Simulation summary

| crystal | space group | functional | Zn-site bond distance averaged over the first neighbor shell [Å] |
|---|---|---|---|
| zinc pyrophosphate | P2₁/c | r2SCAN | 2.076 |